DFT results

According to DFT (r2SCAN), B8 aluminum arsenide has a closest Al–As contact distance of 2.63 Å.

At the hybrid DFT (HSE06) level, triclinic Sr2As6O11 [P1] shows an ε_∞ of 3.54, a refraction index of 1.88, an optical birefringence of 0.170, a reflectivity below the band gap of 0.094 and an α_e of 32.9 Å³ per formula unit.